Calculated properties

* monoclinic AgAu₃As₄O₁₂ in C2, #5: r2SCAN+D3(BJ)-ATM (remark: doubtful: it includes the strain energy of another functional's geometry) formation energy referenced to the C2/c phases of AgAsO₃ and AuAsO₃ 14.26 meV/atom